Q: What does DFT-PBEsol give for Ag₄NiPdSn₂ [Pm] ((001) biaxial strain, ε_∥ = +2%, ε_⊥ = 0)?
A: The calculated band gap E_g is 0.0 eV.

Q: What does EAM (force field) give for NiMoAl10 [P312] (-1.5% biaxial strain in the (0001) plane, other dimensions held)?
A: The elastic strain energy is 4.660 meV atom⁻¹ and the average in-plane stress (tensile positive) is -3.233 GPa.

Q: What does EAM (force field) give for TaW₂ [I4/mmm]?
A: The average volume per atom is 16 Å^3/atom.

Task: estimate the DFT (LDA) result for Al₄In₂NSb₅ [P3m1] (pressurized to 6 GPa).
Answer: average volume per atom 25 Å^3/atom